First-principles data

Calculations on Mg4S2I3Br in Cm (in the Mg4Se2I3Br lattice) with EV93 yield a hole mass (harmonic mean over directions) of 0.660 m_e.
With r2SCAN, we obtain for Hf2N2Se in Immm a hole mass (harmonic mean over directions) of 0.391 m_e, a median energy of the optical transitions of 5.486 eV and an energy relative to the P63/mmc structure of 29.98 meV/atom.
With r2SCAN, we obtain for LaYCu4Si4 in Cmmm a density of states within about 0.2 eV of the Fermi level of 0.239 states/eV per atom.
With r2SCAN, we obtain for CuSnZn2O4 in P2/m a density of states within about 0.2 eV of the Fermi level of 0.152 states/eV per atom.